Crystal	Case	Method	Remark	Result
otherwise H-covered Ge(001)-2×1, with its top layer of Si	band of the bend of H bonded to two Si (the lower in wavenumber of 2 such; one mode per cell) at the reacting site after the step Cl* + H* → HCl(g) (with both atoms from the first of two neighbouring top atoms that aren't dimerised (SiH-Cl and SiH-H); each site atom also has an outer H), in-plane cell area of 2.6 nm²	PBEsol	not checked against measurements; the product may have lower forms; rough, from few k-points	infrared intensity (per cell, summed over both in-plane directions) 75 km/mol
a-SiO2 (4.1 OH/nm²)	band of the symmetric N-C stretch of CH3 bonded to N (mixed with the rock of CH3 bonded to N; one mode per cell) at the reacting site after the step O-H* + SiMe3(NMe2) → O-SiMe2(NMe2)* + CH4, in-plane cell area of 1.5 nm²	rev-vdW-DF2	not checked against measurements; one small patch, and a learned potential made the glass; the product may have lower forms	infrared intensity (per cell, field normal to the surface) 1.4 km/mol
Si(001)-2×1 with adsorbed H on all spectator sites	band of the rock of CH3 bonded to Si (mixed with the wag of SiH2 bonded to C and Ge; the higher in wavenumber of 2 such; 2 modes per cell) at the reacting site after the step SiH3CH3(g) → SiH2CH3* + H* (at the two atoms of one dimer (bare Ge and bare Ge)), in-plane cell area of 2.4 nm²	PBEsol	not checked against measurements; the product may have lower forms; rough, from few k-points	infrared intensity (per cell, summed over both in-plane directions) 230 km/mol
OH-terminated α-Al2O3(0001) with 15.3 bridging OH nm⁻²	band of the Si-O stretch of O bonded to two Al and Si (one mode per cell) at the reacting site after the step O-H* + SiCl4 → O-SiCl3* + HCl, in-plane cell area of 1.4 nm²	r2SCAN+rVV10	not checked against measurements; the product may have lower forms	infrared intensity (per cell, field normal to the surface) 160 km/mol
β-Si3N4(0001) with NH2 and NH coverages of 6.0 and 6.0 nm⁻²	band of the rock of NH2 bonded to Si (the highest in wavenumber of 3 such; one mode per cell) at the reacting site after the step N-H* + Hf(NMe2)4 → N-Hf(NMe2)3* + HNMe2, in-plane cell area of 1.5 nm²	r2SCAN+rVV10	not checked against measurements; the product may have lower forms	infrared intensity (per cell, field normal to the surface) 6.4 km/mol